Simulation summary

optB86b-vdW predicts that a parallel bilayer of H-MoTe2 sliding from AbA BcB to AbA CaC stacking (under a vertical pressure of 4 GPa, sites lettered from the bottom, anions in capitals) (remark: not checked against measurements) has a lattice constant (fixed at the monolayer value) of 3.518 angstrom, a change in the electrostatic potential offset (upper vacuum plateau minus lower) of 204.8 mV, a switchable out-of-plane polarization P_2D (half the absolute change in dipole per area) of 0.907 pC/m, a C$_{11}$ (2D, monolayer) of 89.4 N/m and a C$_{12}$ (2D, monolayer) of 19.7 N/m. r2SCAN meta-GGA gives the Cr$_{\mathrm{Al}}$ defect in alpha-aluminum oxide (net spin 4 μB at charge -1 and 5 μB at charge -2) (remark: this method missed its lab check) a charge-state transition level (−/2−) referenced to the VBM of 6.94 eV and a charge-state transition level (−/2−) under the CBM of 0.21 eV.